Calculated properties

formula & case & theory & remark & result \\
\hline
amorphous In-Zn oxide (In:Zn = 1:5) & Zn atom (bonded to 4 O; 3.02 Å from the defect) at interstitial H (charge -1; as a hydroxyl; nearest metals Zn at 2.4 Å, Zn at 2.6 Å, Zn at 2.7 Å, Zn at 2.9 Å and Zn at 3.0 Å) & LAK on r2SCAN geometries & such values missed their lab check; a learned potential made the glass; it may ionize in a larger cell; metals trap two of the electrons, and in HSE06 such forms are almost never as stable as charge +1 & ⁶⁷Zn quadrupole coupling constant (C_Q) 14.2 MHz \\
amorphous oxide of Ga and Zn in the atomic ratio 1:5 & Zn atom (bonded to 4 O; 3.40 Å from the defect) at an O vacancy (charge +2; the missing O was bonded to 4 Zn; nearest metals Zn at 2.1 Å, Zn at 2.4 Å, Zn at 2.6 Å, Zn at 3.0 Å and Ga at 3.2 Å) & r2SCAN & such values missed their lab check; a learned potential made the glass; includes a lasting rearrangement of the glass & ⁶⁷Zn quadrupole coupling constant (C_Q) 29.5 MHz; asymmetry parameter of the nuclear quadrupole interaction 0.24 \\